First-principles data

formula; space group; method; mean atomic volume [Å³ per atom]
Cs3H4Rb; Pm-3m; r²SCAN; 31.1